- Sn4InNi2Y4 (space group P-1), In_i^0, 33-site supercell, all Δμ = 0 relative to the elemental phases: SOGGA11 (remark: doubtful: it includes the strain energy of another functional's geometry) formation energy 2.31 eV
- Mn5Si3-type Nb5Si3, Rh_Si, substituted fraction x = 1/12: r²SCAN density of states within about 0.4 eV of the Fermi level 0.647 states/eV per atom
- SrZnGa2Sn (space group Imm2): r²SCAN volume 22.7 Å³ per atom
- Sn2AgRh2 (space group P4/mbm): r²SCAN lattice constant a 7.571 Å, lattice constant c 3.077 Å, density 10.38 g/cm³, mean distance to the nearest neighbour 2.713 Å, shortest distance between two atoms 2.660 Å
- MgCaS2, (001)-cut slab, film thickness ~8 Å, plane indexed on the ordered lattice, Mn replacing the outermost Mg atoms: r²SCAN ionization potential 4.57 eV
- Ni3RuLa2 (space group R-3m), Ca_La, substituted fraction x = 1/8: r²SCAN-L (remark: doubtful: it includes the strain energy of another functional's geometry) substitution energy 0.48 eV
- Cu6Ca6AsP3Sb2 (space group P-6): HSE06 calculated band gap 0.27 eV
- Co8Ta3Ti (space group P-4m2): PBEsol density of states within about 0.4 eV of the Fermi level 1.399 states/eV per atom, spin polarisation near the Fermi level -11.29 %, largest spin moment on one atom 0.349 μB
- Lu4SO7 (space group Cm): r²SCAN shear modulus (Hill average) 51.33 GPa, Young's modulus (Hill average) 136.5 GPa, energy of mixing from LuO2 and LuS2 in the C2/m structure 210.2 meV/atom, Poisson's ratio (Hill average) 0.330, longitudinal speed of sound in a polycrystal 4.802 km/s, transverse speed of sound in a polycrystal 2.422 km/s
- Pd8Si2S(110) (space group C2/m), 11.5 Å thin film: r²SCAN calculated band gap 0.00 eV
- Pd2Nb(010) (space group Immm), 5.9 Å thin film: HSE03 calculated band gap 0.00 eV
- GaTi3N2 (space group P63/mmc), O_N, substituted fraction x = 1/16: HSE06 substitution energy -1.25 eV
- BaGe6 (space group P21/m): r²SCAN density of states within about 0.4 eV of the Fermi level 0.293 states/eV per atom
- Cu2Ni5 (space group C2/m): PBEsol+DMFT largest lasting moment of a d shell in the paramagnet 0.300 μB, largest instantaneous moment of a d shell 1.025 μB, mass enhancement of the quasiparticles 2.194
- CrCuBaAs2 (space group I-4m2): PBEsol transverse speed of sound in a polycrystal 2.209 km/s, elastic Debye temperature 266.5 K
- MoWTa2O11 (space group R3m), isolated sheet, thickness of 2 layers: HISS calculated smallest direct gap 4.885 eV
- RuNbK2O6 (space group Fm-3m): rMS-RPBEl density of states within about 0.4 eV of the Fermi level 0.464 states/eV per atom
- AgPd2Hf(110) (space group P4/mmm), 4.8 Å thin film: HSE12s (remark: doubtful: it includes the strain energy of another functional's geometry) surface energy 1.34 J/m²
- NiSi (space group Pmmn), Pd_Ni, substituted fraction x = 1/16: HSE12s density of states within about 0.4 eV of the Fermi level 0.205 states/eV per atom
- ordered PbS0.6Te0.4(010) (space group R-3m), 4.3 Å thin film: HISS calculated smallest direct gap 2.068 eV
- AlW5 (space group C2/m): r²SCAN elastic Debye temperature 371.0 K
- ordered AgBr0.5I0.5 (space group P63mc), isolated sheet, 1 layer thick: r²SCAN+D3(BJ) (remark: doubtful) ionization potential 6.30 eV
- MgSe (space group Cm): MS1 hole mass (harmonic mean over directions) 0.646 m_e
- In3AlCd2O8 (space group R-3m): r²SCAN mean electron effective mass 0.23 electron masses